{"formula": "ScGaO3 (scandium gallium oxide)", "sg": "C2/c, no. 15", "xc": "r2SCAN", "ΔEf [eV/atom]": -3.0}
{"formula": "Ti3Pd13", "sg": "P-6m2", "case": "on the lattice of Ti3Ni13", "xc": "r2SCAN", "density of states N(E) averaged over approximately EF ± 0.4 eV [states/eV per atom]": 0.585}
{"formula": "Sn7S6Se", "sg": "R-3, no. 148", "case": "ε_biax = +0.75% in the (11-20) plane", "xc": "LDA", "calculated band gap [eV]": 0.0}
{"formula": "Li-Pd-In compound LiPd2In", "sg": "Fm-3m, no. 225", "case": "in the unit cell of ZrPd2In", "xc": "HSE06", "calculated band gap [eV]": 0.0}
{"formula": "Mg2PbSnSe4", "sg": "Pmm2", "xc": "WC", "directional harmonic mean hole mass ⟨1/mh*⟩⁻¹ [mₑ]": 0.302}
{"formula": "Cs2Te5", "sg": "C2/m", "xc": "r2SCAN", "ΔEf [eV/atom]": -0.7}
{"formula": "Nb-Ir compound Nb3Ir", "sg": "Pm-3n, no. 223", "xc": "SOGGA", "bulk modulus B0 [GPa]": 246}
{"formula": "ZnPbTi4N2 (zinc lead titanium nitride)", "sg": "P-6m2, no. 187", "case": "ε_biax = +0.8% in the (0001) plane", "xc": "PBEsol", "calculated band gap [eV]": 0.0}
{"formula": "GaAl4N5 (gallium aluminum nitride)", "sg": "I4/m, no. 87", "xc": "PET-MAD-S 1.6 (machine-learned potential)", "elastic stiffness c44 [GPa]": 275.2, "ν (Hill average)": 0.198, "vL (polycrystal) [km/s]": 10.23, "transverse acoustic velocity vT in polycrystalline form [km/s]": 6.277, "Debye temperature from elastic constants [K]": 1012}
{"formula": "Hf2ZrNbS8 (hafnium zirconium niobium sulfide)", "sg": "P3m1, no. 156", "case": "at 4 gigapascals", "xc": "r2SCAN+D3(BJ)", "ΔV/V [%]": -7.932}
{"formula": "Ta3V3N10 (tantalum vanadium nitride)", "sg": "Amm2, no. 38", "case": "ε_biax = +0.5% in the (001) plane", "xc": "r2SCAN", "a [Å]": 10.01, "unit-cell edge length b [Å]": 3.854, "lattice parameter c [Å]": 9.825, "D_calc [g/cc]": 7.319, "mean distance to the closest neighbouring atom [Å]": 1.906, "shortest Ta–neighbor distance in the first coordination shell [Å]": 1.992}
{"formula": "N", "sg": "Immm", "case": "at 3 GPa", "xc": "LDA", "electron effective mass [mₑ]": 1.13}
{"formula": "Ga3Al3Sb2PAs3", "sg": "Cm, no. 8", "xc": "PBEsol0", "calculated band gap [eV]": 2.1}
{"formula": "La3CoGa5", "sg": "P-62m", "xc": "PET-OMat-S (machine-learned potential)", "lowest zone-center optical phonon frequency (negative if imaginary) [1/cm]": 73.19}
{"formula": "AgPbSeF", "sg": "P4/nmm, no. 129", "xc": "TM", "ΔEf [eV/atom]": -1.1}
{"formula": "ZnSc2GeN4", "sg": "I-42m, no. 121", "xc": "M11", "calculated band gap [eV]": 8.6}